rhombohedral LaIr2PdAl4 (space group R-3m, #166) | HSE03 | density of states N(E) averaged over approximately E_F ± 0.4 eV 0.328 states/eV per atom